DFT results

aniline adsorbed on Si(100)-(2×1), with one F on each dimer atom, coverage 0.85 per nm², intact by RPBE-D3//r²SCAN+rVV10 (remark: not checked against measurements) => E_ads (negative for stable adsorption) -0.45 eV